First-principles data

PBEsol gives tetragonal Br1 C1 Cu1 Sr2 (#99) (at the lattice parameters of NaSr2CBr) an electronic density of states near the Fermi level (within about 0.2 eV) of 0.415 states/eV per atom. optB86b-vdW gives CsCl-type ZrZn an electronic density of states near the Fermi level (within about 0.2 eV) of 0.292 states/eV per atom and a mean carrier speed at the Fermi energy of 3.234 10⁵ m/s. LDA gives KYCuO3 (Imm2) (on the lattice of KScCuO3) an electronic density of states near the Fermi level (within about 0.2 eV) of 0.140 states/eV per atom. PBE gives rock salt ZrN an electronic density of states near the Fermi level (within about 0.2 eV) of 0.336 states/eV per atom. PBE gives cubic Li2 Na1 Pb1 (#225) an electronic density of states near the Fermi level (within about 0.2 eV) of 0.433 states/eV per atom, a mean carrier speed at the Fermi energy of 6.381 10⁵ m/s, a polarization-averaged intraband plasma energy of 4.815 eV and a ρ × λ (directional average) of 14.54 10⁻¹⁶ Ω m². PBE gives Li2ScTaIr4 (R-3m) an electronic density of states near the Fermi level (within about 0.2 eV) of 0.446 states/eV per atom. LDA gives orthorhombic Co5 Ir1 Nb2 (#38) an electronic density of states near the Fermi level (within about 0.2 eV) of 0.893 states/eV per atom. LDA predicts that trigonal Pt1 Se6 Sn1 V1 (#156) (+1% axial strain in the [11-20] direction) has an electronic density of states near the Fermi level (within about 0.2 eV) of 0.385 states/eV per atom, a spin polarisation of the electronic states near the Fermi level of 71.96 % and a highest spin moment of any atom of 1.555 μ_B. LDA predicts that hexagonal I1 Nb1 P1 (#187) has an electronic density of states near the Fermi level (within about 0.2 eV) of 0.867 states/eV per atom. optB86b-vdW predicts that VNi2Si (Fm-3m) has an electronic density of states near the Fermi level (within about 0.2 eV) of 0.851 states/eV per atom and a mean carrier speed at the Fermi energy of 2.739 10⁵ m/s. PBE predicts that cubic Li3 Pb1 (#225) has an electronic density of states near the Fermi level (within about 0.2 eV) of 0.329 states/eV per atom, a mean carrier speed at the Fermi energy of 8.206 10⁵ m/s, a Hill shear modulus of 16.81 GPa, a Hill-averaged Young's modulus of 41.58 GPa, an elastic stiffness coefficient c11 of 34.59 GPa and an elastic stiffness coefficient c12 of 22.16 GPa. PBE gives cubic Na1 Os1 S6 Sr2 (#225) (at p = 1.5 GPa) an electronic density of states near the Fermi level (within about 0.2 eV) of 0.930 states/eV per atom. RPBE gives a 2D sheet of S1 Sn1 Te1 an electronic density of states near the Fermi level (within about 0.2 eV) of 0.403 states/eV per atom. LDA gives CoNi3Si4 (R3) an electronic density of states near the Fermi level (within about 0.2 eV) of 0.261 states/eV per atom. PW91 predicts that cubic Nb (#229) has an electronic density of states near the Fermi level (within about 0.2 eV) of 1.544 states/eV per atom and a mean carrier speed at the Fermi energy of 5.505 10⁵ m/s. PW91 gives monoclinic C1 Nb2 O2 Ta1 (#8) (+1% axial strain in the [010] direction) an electronic density of states near the Fermi level (within about 0.2 eV) of 0.518 states/eV per atom.